formula; case; theory; remark; result
Si2Cl6 on Si-terminated tetragonal MoSi2(112) with 2.4 (CH3)3CN nm⁻² preadsorbed; 1.65 nm² cell; RPBE//rev-vdW-DF2; the same calculation in rev-vdW-DF2 missed its lab check on clean surfaces; adsorption energy (negative values indicate binding) 0.38 eV
TaCl5 adsorbed on a free monolayer of WSe2; coverage 0.66 per nm², intact; rev-vdW-DF2//r2SCAN+rVV10; not checked against measurements; E_ads (negative for stable adsorption) -0.43 eV
CoH(PF3)4 adsorbed on Co/Si-terminated CoSi(100) precovered with 3.8 I per nm²; 1.56 nm² cell; RPBE//rev-vdW-DF2; "the same calculation in rev-vdW-DF2 missed its lab check on clean surfaces; the search may have missed a lower arrangement of the layer"; "adsorption energy (negative values indicate binding) 0.44 eV; shift in adsorption energy vs. the clean surface (positive if weaker) -0.14 eV"
Hacac adsorbed on Al-terminated Ni2Al3(10-11); Hacac: acetylacetone (enol); RPBE//rev-vdW-DF2; the same calculation in rev-vdW-DF2 missed its lab check; "adsorption energy (negative values indicate binding) -1.48 eV; reaction energy to form it from the gases CH4, H2O and H2 4.63 eV"
InMe3 adsorbed on Ge(100)-(2×1), with one SH and one H on each dimer, and every SH on the same side of the row; coverage 0.78 per nm², intact; rev-vdW-DF2//r2SCAN+rVV10; "not checked against measurements; at best metastable, as a reacted form is lower in r2SCAN+rVV10"; E_ads (negative for stable adsorption) -0.62 eV
SiH3Cl on Ni/Si-terminated NiSi(111) with 7.8 preadsorbed Ni atoms/nm²; 1.16 nm² cell; rev-vdW-DF2; "this method missed its lab check on clean surfaces; an adsorbed state may be short-lived; it may split as it lands"; adsorption energy (negative values indicate binding) -1.50 eV
N2H4 adsorbed on Ir(111) precovered with 1.2 (EtCp) per nm²; 1.61 nm² cell; RPBE//rev-vdW-DF2; the same calculation in rev-vdW-DF2 missed its lab check on clean surfaces; adsorption energy (negative values indicate binding) -0.62 eV
SiH2I2 adsorbed on Ni-terminated δ-Ni2Si(100) (axes b < a < c) precovered with 2.9 PF3 per nm²; 1.05 nm² cell; optB88-vdW//rev-vdW-DF2; "the same calculation in rev-vdW-DF2 missed its lab check on clean surfaces; the layer rearranges into a higher form than its reference, and a lower one may exist; a pose with a barely broken bond is lower; an adsorbate has partly split; an adsorbed state may be short-lived; it may split as it lands"; "adsorption energy (negative values indicate binding) -2.26 eV; shift in adsorption energy vs. the clean surface (positive if weaker) 0.26 eV"
TiCpCl3 adsorbed on Al-terminated γ-TiAl(110) precovered with 5.8 C2H5 per nm²; 1.37 nm² cell; rev-vdW-DF2; "this method missed its lab check on clean surfaces; the surface itself rearranges; may include a further rebuilding of the surface"; adsorption energy (negative values indicate binding) -0.58 eV
SiH3(NMe2) adsorbed on fluorinated wurtzite ZnO(0001), with 5.6 bridging F per nm²; coverage 0.92 per nm², intact; rev-vdW-DF2//r2SCAN+rVV10; "not checked against measurements; the slab has an unscreened polarization field; a bond of the surface opens"; E_ads (negative for stable adsorption) -1.37 eV
Si2H6 adsorbed on Si-terminated CoSi2(111) precovered with 3.4 acac per nm²; 1.49 nm² cell, acac: acetylacetonate; RPBE//rev-vdW-DF2; "the same calculation in rev-vdW-DF2 missed its lab check on clean surfaces; the layer has a lower arrangement that the search missed"; adsorption energy (negative values indicate binding) 0.16 eV
MoF5 adsorbed on Mo(110) with an Si precoverage of 10.7 nm⁻²; 1.12 nm² cell; optB88-vdW//rev-vdW-DF2; "the same calculation in rev-vdW-DF2 missed its lab check on clean surfaces; a ligand has nearly left the adsorbed molecule"; adsorption energy (negative values indicate binding) -2.55 eV